Simulation summary

[PBEsol+DMFT] IrCo5 (P-62m, no. 189): calculated energy gap = 0.00 eV
[r²SCAN] Sn3Ge11Si2 (P3m1, no. 156), Sb replacing Ge (SbGe) (site 8 of 11), 1 in 33: lattice constant a = 4.137 angstrom, c lattice constant = 26.98 angstrom, average distance from the dopant site to its 4 nearest neighbors = 2.672 angstrom, change in average atomic volume = 1.488 %
[r²SCAN] Ca2Mg2Cu, (11-20)-oriented film, about 8 Å thick (on the ordered crystal's own axes), with Sr for the outermost Ca: vacuum work function = 3.07 eV
[vdW-DF-cx] RhPd5 (Cmmm, no. 65), (0 1 0)-oriented surface, 17.4 Å film (remark: doubtful: it includes the strain energy of another functional's geometry): surface energy σ = 2.04 J/m^2
[r²SCAN] Si11Ge (C2, no. 5): conduction-band effective mass = 0.22 m0
[r²SCAN] Mo4ReS9Te (Cm, no. 8), 2D form, 2 layers (remark: doubtful): vacuum work function = 4.00 eV
[r²SCAN] calcium iridate (P6322, no. 182), Sb replacing Ir (SbIr), 1 in 6: lattice constant a = 5.451 angstrom, c lattice constant = 5.322 angstrom, average distance from the dopant site to its 6 nearest neighbors = 2.002 angstrom, change in average atomic volume = 1.438 %
[r²SCAN] In2Al3PAs4 (Imm2, no. 44), neutral In vacancy (VIn) (next to 4 As), 30-atom cell: average displacement of first-nearest-neighbor atoms away from the defect site = -0.231 angstrom, maximum host-atom displacement Δr_max = 0.260 angstrom
[SOGGA] Zr3W3Al2C4 (P3m1, no. 156), Nb replacing Zr (NbZr) (site 2 of 3), 1 in 12 (remark: doubtful: it includes the strain energy of another functional's geometry): substitutional energy = 0.27 eV
[PET-OMat-S (machine-learned potential)] TaCu2 (P6/mmm, no. 191), (11-20)-oriented surface, 10.5 Å film: surface energy σ = 2.05 J/m^2
[BLYP] Cs2Ga3 (I4/mmm, no. 139), (1 0 1)-oriented surface, 5.8 Å film: ionization potential (IP) = 0.68 eV
[DFT-LDA] Si (C2/m), (010) surface, 7.7 Å film, hydrogen-capped: ionization potential (IP) = 5.45 eV
[HSEsol] Mo2Se3Te, 2D form (remark: doubtful): ionization potential (IP) = 5.91 eV
[PBEsol+SOC] MoBiF6 (R-3, no. 148): highest spin moment of any atom = 2.495 Bohr magnetons, largest magnitude of the atomic orbital moment μL = 0.112 Bohr magnetons
[r²SCAN+rVV10] Pb3Sn2SeTe4 (I4/mmm, no. 139), (0 0 1)-oriented surface, 15.8 Å film (remark: doubtful: it includes the strain energy of another functional's geometry): surface energy σ = 0.36 J/m^2
[GGA-PBEsol] Ru2IrSi3 (P4/mmm, no. 123): bulk modulus K = 276 GPa